Simulation summary

## low-density a-InGaZnO4 (ρ = 5.53 g/cm³), metal with a share of the trapped electrons at interstitial H (charge -1; with two electrons trapped on metals)
r2SCAN ΔSCF results
remark: not checked against measurements; a learned potential made the glass; without the cell's charged background, about 0.2 eV higher per unit of positive charge; most sites may ionize in a larger cell; some sites include a lasting rearrangement of the glass; most sites are probably less stable than at charge +1
average Zn 2p chemical shift at 8 zinc sites from the mean zinc binding energy in the defect-free film: -0.23 eV
minimum Zn 2p core-level shift (CLS) across 8 Zn sites, referenced to the mean Zn binding energy in the defect-free film: -0.59 eV
ΔBE(Zn 2p) relative to the Zn mean in the defect-free film (max of 8 Zn sites): 0.01 eV